DFT results

Task: estimate the DFT (PBEsol) result for a sheet of BiSbSeTe2 (+0.5% biaxial strain in its plane) (remark: doubtful).
Answer: electron affinity χ 4.34 eV